Calculated properties

Task: estimate the r2SCAN with semicore states result for a Zn atom (bonded to 4 O at 1.90 to 2.14 Å) in amorphous In-Ga-Zn-O (In:Ga:Zn = 2:3:1) (pristine, quenched model 5) (remark: such values missed their lab check; a learned potential made the glass).
Answer: zinc-67 quadrupolar coupling C_Q -33.3 MHz

Task: estimate the RPBE result for an C atom replacing Si at the coincident-lattice interface between orthorhombic Pnma NiSi(010) and TaN(0001) of WC structure type with Ta termination (solute coverage 1 atom per 1.42 nm², 5:19 coincidence cell, 7.4° rotation, TaN strained 3.5% and -3%) (remark: the same calculation in r2SCAN missed its lab check; an idealized interface, with no sites tried inside the TaN; the conductor would break within itself first).
Answer: Rice-Wang change in cleavage work per impurity atom (negative when embrittling), impurity left on the TaN side of the cleaved interface -0.91 eV

Task: estimate the r2SCAN on r2SCAN+rVV10 geometries result for intact adsorbed O3 on bare Cu(100) surface (adsorbed at an areal density of 0.99/nm²) (remark: at best metastable, as a reacted form is lower).
Answer: surface work function in the presence of the adsorbate 5.14 eV

Q: What does HSE06 on r2SCAN geometries give for a Zn atom (bonded to 4 O; 3.33 Å from the defect) at an O vacancy (charge +2; the missing O was bonded to 2 Ga and 1 Zn; nearest metals Ga at 1.9 Å, Zn at 2.2 Å, Zn at 3.3 Å, Zn at 3.5 Å and Zn at 3.5 Å) in amorphous Ga-Zn-O with Ga:Zn = 1:5 (remark: such values missed their lab check; a learned potential made the glass; includes a lasting rearrangement of the glass)?
A: The zinc-67 quadrupolar coupling C_Q is 11.8 MHz.

Q: What does DD-r2SCAN + one-dimensional multiphonon theory with HSE06 coupling give for an interstitial H atom (Hᵢ) in zinc-blende ZnTe (overall spin moment 0 μB when the defect charge is +1, 1 μB when it is 0) (remark: one charge is never the lowest (negative U); other routes probably dominate; such values missed their lab check badly, and real capture can be far faster)?
A: The hole capture cross-section σ_p at room temperature via direct multiphonon emission, defect charge q = 0 before capture is 4.1e-24 cm².

Task: estimate the r2SCAN + harmonic transition-state theory result for C hopping between interstitial positions in TiAlN₂ (I4₁/amd, No. 141) (C on the N site with that atom kicked out in the ground state, along the fastest diffusion direction, in the (001) plane) (remark: not checked against measurements; most of the impurity would be trapped at vacancies, so a measured diffusivity would be lower).
Answer: log10 diffusivity (m²/s, T = 100 °C) -33.1, log10 diffusivity (m²/s, T = 400 °C) -21.4, log10 diffusivity (m²/s, T = 800 °C) -16.0, activation energy for diffusion from the Arrhenius slope at 400 °C 1.94 eV and base-10 logarithm of the Arrhenius prefactor for diffusion in m²/s at 400 °C -6.9

Task: estimate the PBEsol on r2SCAN geometries result for Y on Ta's site in amorphous Ta40W35Si25 (mean over sites) (remark: not checked against measurements; a learned potential made the glass; only 1 site gave a value; sites were chosen for an easy hop of the host's atom).
Answer: binding energy to a neighboring Ta vacancy (positive = attractive) 1.00 eV, migration energy for exchange with a neighbouring Ta vacancy 0.32 eV and ΔQ relative to Ta self-diffusion (ΔE_m − E_b, vacancy mechanism, E_b > 0 for attraction) -2.02 eV

Task: estimate the ωB97X-D3(BJ) result for the transition state of the gas-phase protolysis WHCp2I + HI → WCp2I2 + H2 (singlet pathway).
Answer: imaginary frequency ν‡ (absolute value) 506 cm-1, W···H separation in the additional bonding contact between the reactants 2.56 Å, W-H MBO (additional reactant–reactant bond) 0.16 and Hirshfeld charge of the first reactant fragment 0.53 e

Task: estimate the r2SCAN result for a Fe atom occupying a Si lattice site (Fe_Si) in silicon carbodiimide nitride (Si₂CN₄) (Aea2, No. 41).
Answer: no. of unpaired e⁻ (charge 0) 4, no. of unpaired e⁻ (charge -1) 5, no. of unpaired e⁻ (charge -2) 4, on-site magnetic moment of Fe in the 0 charge state, integrated over the PAW sphere 3.28 Bohr magnetons, on-site magnetic moment of Fe in the -1 charge state, integrated over the PAW sphere 3.92 Bohr magnetons and on-site magnetic moment of Fe in the -2 charge state, integrated over the PAW sphere 3.45 Bohr magnetons

Task: estimate the RPBE on r2SCAN+rVV10 geometries result for isolated Cr atom on substrate-free 1T-SnS₂ single layer with a cross-layer S vacancy pair on nearest-neighbour top and bottom sites (remark: the same calculation in r2SCAN+rVV10 missed its lab check; a lower state that displaces an atom of the sheet isn't counted).
Answer: binding energy at the most stable site, relative to the free atom (positive = bound) 3.01 eV and energy change from an adatom on the pristine sheet to the most stable site -0.09 eV

Q: What does HSE06 give for a Ge atom occupying a Zr lattice site complexed with a Ti atom occupying a Zr lattice site (Ge_Zr–Ti_Zr) in monoclinic zirconium oxide (most favourable atomic arrangement for each defect charge) (remark: the pair may not be bound; the supercell may bias an open shell's anisotropy; not checked against measurements)?
A: The formation energy change ΔE_form at the VBM for defect charge -3 and a -1.5% hydrostatic change in cell volume is 181 meV, the formation energy change ΔE_form at the VBM for defect charge -3 and a +1.5% hydrostatic change in cell volume is -131 meV, the change in defect formation energy at -2% biaxial strain in the (001) plane for charge state -3, with the Fermi level at the VBM is 429 meV, the change in defect formation energy at +2% biaxial strain in the (001) plane for charge state -3, with the Fermi level at the VBM is -361 meV, the change in defect formation energy at -1% strain under uniaxial stress along [100], charge state -3, Fermi level at the VBM is 160 meV and the change in defect formation energy at +1% strain under uniaxial stress along [100], charge state -3, Fermi level at the VBM is -158 meV.

Task: estimate the r2SCAN+rVV10 result for Mg/Pd(111) (single adatom, B step, triangular microfacet) (remark: this method missed its lab check on metal adatoms; the slab's magnetism may be an artefact).
Answer: adsorption energy at the base of the step, with respect to an isolated atom (negative means binding) -3.694 eV

Task: estimate the PBE0-D3(BJ)//ωB97X-D3(BJ) result for dissociative electron ionisation of an isolated PH₂(NiPr₂) molecule into PH(NiPr₂)⁺, atomic hydrogen and 2 outgoing electrons (remark: not checked against measurements).
Answer: reaction threshold energy from thermochemistry at 0 K 9.39 eV

Q: What does rev-vdW-DF2 give for an ordered monolayer of the alkene C6H12 (Ge-H* + R-CH=CH2 → Ge-CH2CH2R*, R = butyl) on Ge(111), with one H on each top Ge atom (4.81 molecules per nm², 2 per cell) (remark: this kind of calculation missed its lab check)?
A: The molecular layer thickness, taken as the vertical distance from the uncoated surface's top atom to the layer's top atom, H not counted is 7.1 Å.

Task: estimate the HSE06 result for a Fe atom occupying a Ga lattice site complexed with a P atom occupying a N lattice site (Fe_Ga–P_N) in α-gallium(III) nitride (charge -1, spin 2, about Cs symmetry, nucleus: P with 3 Ga at 2.20 Å and 1 Fe at 2.25 Å, part of the defect, 2.25 Å from the atom with the most spin).
Answer: Voronoi atomic spin population ρ 0.060 electrons, s-orbital spin population in the atom's PAW sphere 0.010 electrons, p-projected spin magnetization within the atom's PAW sphere 0.015 electrons and d-orbital spin population in the atom's PAW sphere 0.005 electrons

Q: What does r2SCAN+rVV10 with HSE06 band edges give for a Be atom occupying an In lattice site (Be_In) in ordered In₀.₇₅Al₀.₂₅As (P4̄3m, No. 215) (ordered alloy, under the most favorable growth conditions for the defect, Δμ_Be = -0.11 eV and Δμ_In = -0.42 eV relative to the elemental phases) (remark: not checked against measurements)?
A: The formation energy (charge -1, Fermi level at VBM) is 0.92 eV and the defect formation energy at mid-gap is 0.41 eV.